Calculated properties

## V_N near the Al2O3/GaN(0001) interface, interface 2: N-polar GaN(000-1) against Al2O3, site 0.9 Å into GaN with 1 Al and 3 Ga neighbours
HSE06 results
remark: one site in one model; not converged with the cell's size; this method missed its lab check
transition level above valence band of GaN (+3/+1): 0.78 eV
transition level below conduction band of GaN (+3/+1): 2.43 eV
transition level above valence band of amorphous Al2O3 (+3/+1): 2.23 eV
transition level below conduction band of amorphous Al2O3 (+3/+1): 3.20 eV